Computed values

We ran HSE06 on r2SCAN+rVV10 geometries on polar orthorhombic (Pca21) HfO2 ((101) film at +2% biaxial strain) (remark: not checked against measurements) and found that its computed band gap is 6.1 eV.
We ran HSE06-D3(BJ)//r2SCAN+rVV10 on the ligand transfer F* + Si(CH3)4 → CH3* + SiF(CH3)3, which hands CH3 to a top Al atom (originally bonded to 3 O and 3 F) on fluorine-passivated α-Al₂O₃(0001) with 15.3 fluorine atoms per nm² (1.37 nm² surface cell) (remark: r2SCAN+rVV10 missed its lab check on barriers; a surface atom is also pulled from its site) and found that its activation barrier (from the adsorbed state) is 3.50 eV, its transition-state energy (relative to the separated reactants) is 3.13 eV, its reverse barrier (from the adsorbed products) is 1.41 eV and its overall barrier (largest rise from any state to a later one, desorption included) is 3.50 eV.
When the etch step (*O)2SiF2 + HF(g) → (*O)SiF3 + *OH (HF breaking the Si-O back bond, with a neighbouring group of the surface as the proton's relay) on α-quartz SiO₂(0001) with 9.7 OH per nm², all in geminal Si(OH)2 pairs (1.44 nm² surface cell) is calculated with r2SCAN+rVV10 (remark: the saddle covers only a later part of the step), the Si-F distance at the transition state (a bond that the reaction forms) is 1.66 Å, the O-H distance at the transition state (a bond that the reaction forms, shorter of two) is 1.00 Å, the O-H distance at the transition state (a bond that the reaction forms, longer of two) is 1.82 Å, the F-H distance at the transition state (a bond that the reaction breaks) is 1.58 Å, the O-H distance at the transition state (a bond that the reaction breaks) is 1.00 Å and the Si-O distance at the transition state (a bond that the reaction breaks) is 1.74 Å.
When Rh replacing In in bixbyite diindium trioxide (Ia-3) (most stable geometry for each charge state) is calculated with hybrid DFT (HSE06) (remark: the supercell may bias an open shell's anisotropy; not checked against measurements), the transition level above the valence band top at a hydrostatic volume change of -1.5% (+2/+1) is 0.396 eV, the transition level above the valence band top at a hydrostatic volume change of +1.5% (+2/+1) is 0.489 eV, the transition level above the valence band top at -2% biaxial strain in the (001) plane in the most favourable orientation (+2/+1) is 0.355 eV, the transition level above the valence band top at +2% biaxial strain in the (001) plane in the most favourable orientation (+2/+1) is 0.526 eV, the transition level above the valence band top at -1% strain under uniaxial stress along [110] in the most favourable orientation (+2/+1) is 0.443 eV and the transition level above the valence band top at +1% strain under uniaxial stress along [110] in the most favourable orientation (+2/+1) is 0.460 eV.
We ran B3LYP-D4/C-PCM on the second transition state in the aqueous cleavage of the Si-O bond of Si(CH3)(OH)2-OH (a cluster model of a low-k organosilicate) by F⁻ (3 further explicit waters, etchant at 1 mol/L, associative path; at this point: Si-O breaks and H transfer) and found that its Si-O distance (bond to the leaving group) is 2.454 Å and its magnitude of the imaginary frequency is 136 cm-1.
When a C atom (bonded to O, and to 4 W of the surface) of intact adsorbed CO on bare W(110) slab (coverage = 0.88/nm2) is calculated with PBEsol ΔSCF on r2SCAN+rVV10 geometries (remark: not checked against measurements), the core-level C 1s binding-energy shift (relative to C bonded to O in gaseous CO, after adding the adsorbate-free surface's work function) is -6.57 eV.
When the H–F pair (neutral atoms, isolated) (lowest state found, referenced to the free atoms) is calculated with scalar-relativistic CCSD(T) (remark: not checked against measurements), the interaction energy (0.05 Å apart) is 1930.5 eV, the interaction energy (0.07 Å apart) is 1246.2 eV, the interaction energy (0.1 Å apart) is 759.7 eV, the interaction energy (0.125 Å apart) is 544.6 eV, the interaction energy (0.15 Å apart) is 406.5 eV and the interaction energy (0.2 Å apart) is 241.8 eV.
When a Ga atom (bonded to 4 O at 1.80 to 1.96 Å) in amorphous InGaZnO4 of low density (5.53 g/cm³) (defect-free, quenched sample 3) is calculated with LAK on r2SCAN geometries (remark: such values missed their lab check; a learned potential made the glass), the quadrupole coupling C_Q of ⁷¹Ga is 17.8 MHz.
We ran DFT (r2SCAN) on the Σ11 (77-1)/(-5-57)[1-10] asymmetric tilt grain boundary in rock-salt TiN and found that its shortest N-N distance is 2.48 Å, its shortest N-Ti distance is 1.99 Å and its shortest Ti-Ti distance is 2.75 Å.
When the ligand transfer Cl* + Sn(acac)2 → acac* + SnCl(acac), which hands acac to a top Mg atom (originally bonded to 5 Cl) on (10-14) MgCl₂ (1.56 nm² surface cell) is calculated with transition-state theory on rev-vdW-DF2//r2SCAN+rVV10 (remark: r2SCAN+rVV10 missed its lab check on barriers; a lower path may exist; the products lie above the transition state), the log10 of the rate constant of crossing the barrier in s⁻¹ (from the adsorbed state, 150 °C) is 4.6, the log10 of the rate constant of crossing the barrier in s⁻¹ (from the adsorbed state, 250 °C) is 6.1 and the log10 of the rate constant of crossing the barrier in s⁻¹ (from the adsorbed state, 350 °C) is 7.0.
We ran ωB97X-D3(BJ) on gaseous Ga(OH)3⁻ (doublet, anion of: trihydroxogallium) and found that its Ga-O distance (center to ligand) is 1.883 Å and its O-Ga-O angle is 107 degrees.
We ran HSE06 on r2SCAN geometries on a Ga atom (with a share of the trapped electrons; neighbours O at 1.87, 1.89 and 1.95 Å; nearest metal Zn at 2.57 Å; 1.38 Å from the defect) at an O vacancy (charge 0; the missing O was bonded to 1 In, 1 Ga and 2 Zn; nearest metals Ga at 1.4 Å, Zn at 1.4 Å, In at 2.5 Å, Zn at 2.7 Å and Zn at 3.4 Å) in amorphous indium gallium zinc oxide with an atomic ratio of In:Ga:Zn = 1:3:2 (remark: such values missed their lab check; a learned potential made the glass) and found that its quadrupole coupling C_Q of ⁷¹Ga is -25.4 MHz and its field-gradient asymmetry η is 0.44.
When monoclinic (P21/c) ZrO2 with Al on 12.5% of the cation sites and F on 6.25% of the anion sites (stress-free, one quasi-random Zr28Al4O60F4 cell) is calculated with hybrid DFT (HSE06) (remark: not checked against measurements), the computed band gap (counting any defect levels) is 5.5 eV.
We ran PBEsol ΔSCF on r2SCAN+rVV10 geometries on a C atom (in C6MoO6; bonded to O and Mo; 4.0 Å above the adsorbate-free surface's top heavy atom) of reacted Mo(CO)6 (turned into C6H2MoNO6 (with NH2 from the slab, on Si)) on NH₂/NH-terminated a-Si₃N₄ (4.3 NH₂ nm⁻², 4.3 NH nm⁻²) (coverage = 0.86/nm2) (remark: its lab check passed, but had no case like this; one small patch, and a learned potential made the glass; the surface is metastable, as it has a lower form; other products may be lower) and found that its core-level C 1s binding energy (from the vacuum level of the adsorbate-free surface, calibrated to one measured line) is 290.40 eV.
When the gas-phase dissociative electron attachment e⁻ + SiMe3(OMe) → SiMe2(OMe)⁻ + CH3 is calculated with r2SCAN-D4//ωB97X-D3(BJ) (remark: not checked against measurements), the thermochemical threshold energy at 0 K is 2.87 eV.
When P at an interstitial site in tetragonal tungsten silicide (WSi₂) (I4/mmm) is calculated with RPBE (remark: not checked against measurements; a host atom left its site as it relaxed; may not be converged with the cell's size), the formation energy relative to that of P's most stable site (extreme W-rich limit, where a native defect costs no energy) is 7.13 eV, the formation energy relative to that of P's most stable site (extreme Si-rich limit, where a native defect costs no energy) is 4.71 eV and the formation energy relative to that of P's most stable site (chemical potentials midway between their two extremes) is 5.92 eV.
When the intermediate species in Ge–Sn bond rupture through attack of OH⁻ on GeH₃-SnH₃ (a molecular model of GeSn) in aqueous medium (3 further explicit waters, etchant at 1 mol/L, direct path with no adduct; at this point: with the bond broken and a new group on the center) is calculated with ωB97M-V/SMD//B3LYP-D4, the intrinsic atomic orbital charge on the central Ge is 0.82 e, the intrinsic atomic orbital charge on the leaving Sn is -0.21 e and the Ge-O Wiberg bond order (new bond) is 0.74.
When a free-standing (111) film of 5 cation layers cut from polar orthorhombic (Pca21) ZrO2 (polar axis c, with 4 H2O taken up on each face per 46 Å² cell) is calculated with one-shot HSE06 on r2SCAN+rVV10 orbitals and geometries (remark: not checked against measurements; some molecules are loosely bound and turn easily; sensitive to the arrangement of H; the k-mesh can miss a band edge), the electron affinity (from the bulk band edge, polarization's positive face) is 0.32 eV and the electron affinity (from the bulk band edge, polarization's negative face) is 3.40 eV.
We ran DFT (r2SCAN) on cubic cadmium(II) telluride (CdTe) (F-43m) (under [111] uniaxial tensile stress) and found that its distance between the Cd-Te neighbours that the load stretches most (at 12.5% tensile strain) is 3.049 Å, its distance between the Cd-Te neighbours that the load stretches most (at 15% tensile strain) is 3.152 Å, its distance between the Cd-Te neighbours that the load stretches most (at 15.7% tensile strain) is 3.185 Å, its distance between the Cd-Te neighbours that the load stretches most (at 16.2% tensile strain) is 3.215 Å, its distance between the Cd-Te neighbours that the load stretches most (at 16.9% tensile strain) is 3.255 Å and its distance between the Cd-Te neighbours that the load stretches most (at 17.5% tensile strain) is 3.297 Å.
We ran PBEsol on HSE06 geometries on an O vacancy with added 2 H (charge +4; 2.1 Å into the amorphous In2O3 from the interface; nearest its centre are O at 0.9 Å, In at 1.8 Å and O at 1.9 Å) in a stack of a-HfO₂/a-In₂O₃ stack (remark: atoms' shifts narrowly missed their lab check; one small model of the interface; the passivant doesn't stay bonded at the defect) and found that its initial-state O 1s binding-energy shift caused by the defect (one atom 4.3 Å from the defect's centre) is 0.40 eV, its initial-state Hf 4f binding-energy shift caused by the defect (one atom 4.5 Å from the defect's centre) is 0.69 eV, its initial-state O 1s binding-energy shift caused by the defect (one atom 4.8 Å from the defect's centre) is 0.60 eV, its initial-state In 3d binding-energy shift caused by the defect (one atom 4.9 Å from the defect's centre) is 0.65 eV, its initial-state Hf 4f binding-energy shift caused by the defect (one atom 5.1 Å from the defect's centre) is 0.33 eV and its initial-state In 3d binding-energy shift caused by the defect (one atom 5.4 Å from the defect's centre) is 0.62 eV.
When an O vacancy holding one H in amorphous In-Ga-Zn oxide (In:Ga:Zn = 2:1:1) (mean over sites) is calculated with HSE06 (relaxed in HSE06) (remark: a learned potential made the glass; not checked against measurements; the RPA puts such levels lower in energy; some of its traps are shallow in r2SCAN, and may ionise in a larger cell), the transition level below conduction band (+1/-1) is -0.81 eV and the transition level below conduction band (+1/-1, after any downhill hop at each charge) is -0.93 eV.
We ran harmonic transition-state theory on RPBE//rev-vdW-DF2 on the reaction BH2OC(CH3)(CHC(CH3)(O))* → acac* + BH2* on Co(0001) (acac: acetylacetonate) and found that its log10 of the backward rate constant in s⁻¹ (300 °C, per site at unit coverages) is 7.4 and its log10 of the reaction probability per collision from the gas (300 °C) is -17.8.
When the Si adatom on Ni/Si-terminated fluorite NiSi2(110) (non-reconstructed surface) is calculated with DFT (r2SCAN) (remark: this method missed its lab check on pure metals' adatoms; this ideal face wouldn't be stable in equilibrium), the migration barrier (along [-110]) is 0.81 eV, the migration barrier counted from the lowest metastable state on its path (along [-110]) is 0.12 eV and the migration barrier (across [-110]) is 0.86 eV.
When the gas-phase reaction ReCp(CO)2(py) → ReCp(CO)2 + pyridine (py: pyridine) is calculated with a collision-limit estimate on ωB97M-V//PBE0-D3(BJ) (remark: not checked against measurements), the log10 of an upper bound on the high-pressure rate constant in s⁻¹ (200 °C) is -1.3, the log10 of an upper bound on the high-pressure rate constant in s⁻¹ (300 °C) is 2.2 and the log10 of an upper bound on the high-pressure rate constant in s⁻¹ (400 °C) is 4.7.